Computed values

Task: estimate the PBE result for CoMnPr (Ima2).
Answer: volume 15.9 Å³ per atom

Task: estimate the PET-OMat-S (machine-learned potential) result for Mo2FeRbO8 (P-3m1) (-1.5% uniaxial strain parallel to [1-100]) (remark: doubtful: it relaxed to a cell whose proportions differ from the given one's by over 8%).
Answer: volume 18.4 Å³ per atom